r2SCAN+D3(BJ) run on CuS₂C₂O₆F₆ [P1̄, #2], uniaxially strained by -1.5% along [010], zero transverse strain finished: net magnetic moment μ = 0.06 μB/atom
DFT-HSE06 run on EuCuSF [P4/nmm, #129], uniaxially strained by +2% along [001], zero transverse strain finished: net magnetic moment μ = 1.75 μB/atom
PBEsol+SOC run on Ti3MnS6 [R-3] finished: net magnetic moment μ = 0.29 μB/atom
DFT-HSE06 run on V₂SSe₃ [Pmn2₁, #31], (001)-plane biaxial strain: +1.5% (remark: doubtful: the run may have ended in a false, metastable or unconverged electronic or spin state) finished: net magnetic moment μ = 0.36 μB/atom
SOGGA run on BaCuMnTe₃ [P2₁/m, #11] finished: net magnetic moment μ = 0.67 μB/atom
v2-sregTM run on IrNi₅ [P6̄2m, #189], P = 16 GPa finished: net magnetic moment μ = 0.65 μB/atom
WC run on VPt [Pm3̄m, #221], lattice fixed to that of TiPt finished: net magnetic moment μ = 1.04 μB/atom
DFT-PBEsol run on CaEu₂Al₆Ge₆ [P3̄1m, #162] finished: net magnetic moment μ = 0.91 μB/atom
DFT-r2SCAN run on LaIrSbO₆ [P312, #149], -4.5% biaxial strain parallel to (0001), zero out-of-plane strain finished: net magnetic moment μ = 0.11 μB/atom
DFT-r2SCAN run on TiIrCoCu [F4̄3m, #216], lattice fixed to that of TiIrCoAl finished: net magnetic moment μ = 0.22 μB/atom
AM05 run on In2PbFeCl6 [R-3] finished: net magnetic moment μ = 0.40 μB/atom
HISS run on TaV₃Au₈ [Immm, #71] finished: net magnetic moment μ = 0.59 μB/atom
r2SCAN+rVV10 run on LiFeHfTiO₆ [R3, #146] finished: net magnetic moment μ = 0.50 μB/atom
DFT-r2SCAN run on Mn4Be3S6Se [R3m] finished: net magnetic moment μ = 1.43 μB/atom
DFT-r2SCAN run on Co2Ni2Cu3 [Imm2], at 8 GPa finished: net magnetic moment μ = 0.68 μB/atom
DFT-r2SCAN run on Mn6Al5Ge [Cmmm] finished: net magnetic moment μ = 1.37 μB/atom
r2SCAN+rVV10 run on BiNi2GaO6 [R3], -3.6% biaxial strain in the (11-20) plane finished: net magnetic moment μ = 0.20 μB/atom
r2SCAN+D3(BJ)+SOC run on C10H24Cu2N4O8 [P-1] (remark: not the ground state) finished: net magnetic moment μ = 0.04 μB/atom
DFT-PBEsol run on FeCo₃Pt [P2₁/m, #11], (001)-plane biaxial strain: -1.5% finished: net magnetic moment μ = 1.58 μB/atom
DFT-r2SCAN run on VWO₄ [Pmn2₁, #31] finished: net magnetic moment μ = 0.36 μB/atom
OFR2 run on HfV [Pm3̄m, #221], parallel magnetic moments finished: net magnetic moment μ = 1.38 μB/atom
DFT-HSE06 run on MnPd₄Ni [P1̄, #2] finished: net magnetic moment μ = 0.18 μB/atom
DFT (LDA) run on Mg3Co4Ga [P4/mmm], on the lattice of Mg3Rh4Ga finished: net magnetic moment μ = 0.20 μB/atom
DFT-r2SCAN run on Ba₂FePbO₆ [Fm3̄m, #225], P = 12 GPa (remark: not the ground state) finished: net magnetic moment μ = 0.40 μB/atom
r2SCAN+rVV10 run on CoC4N2H4Br2 [Cmmm], on the lattice of CoC4N2H4Cl2 finished: net magnetic moment μ = 0.08 μB/atom
DFT-HSE06 run on MgMn₃SSe₃ [P3m1, #156], lattice fixed to that of MgZn₃SSe₃ finished: net magnetic moment μ = 1.87 μB/atom
DFT-HSE06 run on MnZnS₂ [P3m1, #156], FM finished: net magnetic moment μ = 1.25 μB/atom
PBEsol+SOC run on LaNiO6Br [P312], on the lattice of LaNiO6I finished: net magnetic moment μ = 0.22 μB/atom
rev-vdW-DF2 run on orthorhombic CuGeO3 [Pmma], +3% shear strain between [001] and [100] finished: net magnetic moment μ = 0.19 μB/atom
DFT-PBEsol run on PuCoC₂ [Amm2, #38], +2.25% biaxial strain parallel to (001), zero out-of-plane strain finished: net magnetic moment μ = 1.20 μB/atom
OFR2 run on V₂Pd₃Au₃ [Fmmm, #69] finished: net magnetic moment μ = 0.65 μB/atom
vdW-DF run on IrCo₂Cu₂Al [Imm2, #44] finished: net magnetic moment μ = 0.50 μB/atom